Rb2ScAgBr6 in I4/mmm by PBE => lattice constant a 7.815 Å, lattice constant c 11.04 Å, density 3.955 g/cm³, mean distance to the nearest neighbour 2.931 Å
PbSnO₂ in #36 by rVV10 => lattice constant a 4.852 Å, lattice constant b 5.237 Å, lattice constant c 11.85 Å, density 7.894 g/cm³, mean distance to the nearest neighbour 2.194 Å, shortest distance from O to its first shell of neighbours 2.135 Å